Calculated properties

Compound & System & Method & Remark & Silicon-fluorine distance in the transition-state geometry, for the bond that forms [angstrom] & Si-Si distance at the transition state, a bond that the reaction breaks [angstrom] & Minimum possible magnitude of the TS imaginary frequency [cm-1] \\
\hline
Si₀.₅Ge₀.₅(100)-2×1 capped with one F per dimer atom & etch step (*Ge)(*GeF)(*Si)SiF + F(g) → (*Ge)(*GeF)SiF2 + *Si• (F• breaking the Si-Si back bond), initial first coordination shell of one Si: F, Si, Ge and Ge at 1.59, 2.36, 2.39 and 2.47 Å respectively, in-plane cell area 1.22 nm² & r²SCAN+rVV10 & its electronic state is in doubt; one random arrangement of the alloy; the etchant has already bound at the start; the saddle may be that of another motion & 2.15 & 2.40 & 192 \\